1. AlSiSe3 (P-31m), neutral Se vacancy: r2SCAN M_tot(with vacancy) − M_tot(pristine) 0.00 μB
2. SrAl2O4 (P21), neutral O vacancy: r2SCAN M_tot(with vacancy) − M_tot(pristine) 0.00 μB
3. CeSrN2 (No. 166), neutral N vacancy (VN): r2SCAN M_tot(with vacancy) − M_tot(pristine) 0.99 μB
4. GaInZn3O6 (No. 160), neutral O vacancy (VO): r2SCAN M_tot(with vacancy) − M_tot(pristine) 0.00 μB
5. AlSc3O6 (No. 148), neutral O vacancy (VO): r2SCAN M_tot(with vacancy) − M_tot(pristine) 0.00 μB
6. ordered Mg0.2Zn0.8S (No. 156), neutral Zn vacancy (VZn): r²SCAN+rVV10 M_tot(with vacancy) − M_tot(pristine) 1.54 μB
7. TiDyGe (No. 129), neutral Ti vacancy (VTi): r2SCAN (remark: 4f moments left out) M_tot(with vacancy) − M_tot(pristine) 0.90 μB
8. SbSiTe3 (No. 148), neutral Si vacancy (VSi): r²SCAN+rVV10 M_tot(with vacancy) − M_tot(pristine) 0.00 μB
9. SrPd4Sb2 (P42/mnm), neutral Sb vacancy: r2SCAN M_tot(with vacancy) − M_tot(pristine) 0.00 μB
10. BiLaSe (No. 129), neutral La vacancy (VLa): r2SCAN M_tot(with vacancy) − M_tot(pristine) 0.00 μB
11. IrMnNb (No. 74), neutral Ir vacancy (VIr): r2SCAN M_tot(with vacancy) − M_tot(pristine) 0.00 μB
12. SrGeO3 (P-1), neutral O vacancy: r2SCAN M_tot(with vacancy) − M_tot(pristine) 0.00 μB
13. mullite-type Ga4Bi2O9, neutral Bi vacancy (VBi): r2SCAN M_tot(with vacancy) − M_tot(pristine) 1 μB
14. Fe4SmLa3O12 (No. 6), neutral O vacancy (VO): r²SCAN+U (remark: 4f moments left out) M_tot(with vacancy) − M_tot(pristine) 0.00 μB
15. IrMgLa2O6 (No. 14), neutral O vacancy (VO): PBEsol M_tot(with vacancy) − M_tot(pristine) 0.12 μB
16. KSbTe2 (No. 166), neutral Sb vacancy (VSb): r²SCAN+rVV10 M_tot(with vacancy) − M_tot(pristine) 0.00 μB
17. AlZr4N2 (No. 63), neutral N vacancy (VN): r2SCAN M_tot(with vacancy) − M_tot(pristine) 0.00 μB
18. Zn3Ni3As4O16 (No. 14), neutral O vacancy (VO): r²SCAN+U M_tot(with vacancy) − M_tot(pristine) 0.00 μB
19. Sc2GaGe (Amm2), neutral Ga vacancy: r2SCAN M_tot(with vacancy) − M_tot(pristine) 1.23 μB
20. Dion–Jacobson Nb3Sr2RbO10, neutral O vacancy (VO): r2SCAN M_tot(with vacancy) − M_tot(pristine) 0.08 μB
21. Sn2CdAs2 (No. 166), neutral Cd vacancy (VCd): r²SCAN+rVV10 M_tot(with vacancy) − M_tot(pristine) 0.00 μB
22. AgNd2Se (No. 166), neutral Ag vacancy (VAg): r²SCAN+rVV10 (remark: 4f moments left out) M_tot(with vacancy) − M_tot(pristine) 0.00 μB
23. PtZrLa (No. 129), neutral Zr vacancy (VZr): r2SCAN M_tot(with vacancy) − M_tot(pristine) 0.00 μB
24. orthorhombic potassium thioantimonate, neutral S vacancy (VS): r²SCAN+rVV10 M_tot(with vacancy) − M_tot(pristine) 0.00 μB
25. BiLuTe3 (No. 160), neutral Bi vacancy (VBi): r²SCAN+rVV10 M_tot(with vacancy) − M_tot(pristine) 0.00 μB
26. Ag6SiO8S (No. 141), neutral O vacancy (VO): r2SCAN M_tot(with vacancy) − M_tot(pristine) 0.00 μB
27. RhSnS (Pbca), neutral Rh vacancy: r2SCAN M_tot(with vacancy) − M_tot(pristine) 0.95 μB
28. In2Au2Sr (No. 129), neutral Au vacancy (VAu): r2SCAN M_tot(with vacancy) − M_tot(pristine) 0.00 μB
29. ZnHg2O3 (No. 36), neutral Zn vacancy (VZn): r2SCAN M_tot(with vacancy) − M_tot(pristine) 0.00 μB
30. CuPdSr (No. 74), neutral Pd vacancy (VPd): r2SCAN M_tot(with vacancy) − M_tot(pristine) 0.00 μB
31. Cs2ZnSe2 (Ibam), neutral Se vacancy: HSE06 M_tot(with vacancy) − M_tot(pristine) 0.00 μB
32. Ti2ZrPb3O9 (No. 25), neutral Pb vacancy (VPb): r2SCAN M_tot(with vacancy) − M_tot(pristine) 0.00 μB